Simulation summary

With GGA-PBEsol, we obtain for YMgAl (space group R-3m, #166) a density of 3.49 g/cm³ and a states at Fermi level of 0.74 per eV per atom.
Calculations on LaNi4Sn2 (space group I4/mcm, #140) with GGA-PBE yield a density of 8.44 g/cm³, an energy above competing phases of -15 meV/atom, a cohesive energy of 4.65 eV/atom and a states at Fermi level of 0.62 per eV per atom.
Calculations on K2NaGdCl6 (space group I4/m, #87) with r²SCAN+rVV10 yield a density of 2.77 g/cm³, an energy above competing phases of 43 meV/atom and a cohesive energy of 3.95 eV/atom.
With GGA-PBE, we obtain for Os7Ir2Cu (space group P-6m2, #187) a density of 20.85 g/cm³, an energy above competing phases of 17 meV/atom, a cohesive energy of 7.70 eV/atom and a states at Fermi level of 0.64 per eV per atom.
With r²SCAN+U, we obtain for Tl2MnCrCl6 (space group P2_1/c, #14) a density of 4.77 g/cm³ and an energy above competing phases of 18 meV/atom.
Calculations on BaAu2P4 (space group Fddd, #70) with r²SCAN yield a density of 6.67 g/cm³, an energy above competing phases of -40 meV/atom and a cohesive energy of 3.79 eV/atom.
With HSE06, we obtain for SrMgSn (space group Pnma) a density of 4.31 g/cm³ and an energy above competing phases of -142 meV/atom.
Calculations on LaAlH6 (space group R-3m, #166) with r²SCAN yield a density of 3.76 g/cm³ and a cohesive energy of 3.02 eV/atom.